La2FeReN6 (Fm-3m); r2SCAN; shear modulus of elasticity 116 GPa; Young's modulus 298 GPa
Rb2LiYF6 (Fm-3m); r2SCAN; shear modulus of elasticity 19.8 GPa; Young's modulus 52 GPa
K2TaWO6 (Fm-3m); PBE; shear modulus of elasticity 122.5 GPa; Young's modulus 304 GPa
NaPH2 (Fddd); r2SCAN; shear modulus of elasticity 1.9 GPa; Young's modulus 5 GPa
FeO(OH) (Fdd2); r2SCAN+U; shear modulus of elasticity 97 GPa; Young's modulus 242 GPa
TlAg2CuTe2 (P-1); r2SCAN+rVV10; shear modulus of elasticity 13.9 GPa; Young's modulus 37.3 GPa
L12 YIn3, no spin; r2SCAN; shear modulus of elasticity 26 GPa; Young's modulus 68 GPa
NaBaTa2O6 (P4/mmm); r2SCAN; shear modulus of elasticity 112 GPa; Young's modulus 284 GPa
ScS (P63/mmc); PBE; shear modulus of elasticity 60 GPa; Young's modulus 149 GPa
MgSiF6 (R-3); r2SCAN+rVV10; shear modulus of elasticity 12.5 GPa; Young's modulus 33.3 GPa
LiCu3Br3Cl (R3m); r2SCAN+rVV10; shear modulus of elasticity 9 GPa; Young's modulus 26 GPa
YZnSn (P63/mmc); r2SCAN; shear modulus of elasticity 49 GPa; Young's modulus 119 GPa